{"compound": "2H-WS2", "system": "substitutional C on the S site, C_3v-symmetric center with charge -1, 2H host at measured lattice parameters", "method": "HSE", "mean C–W distance (defect C to 3 W neighbours) [Å]": 2.044}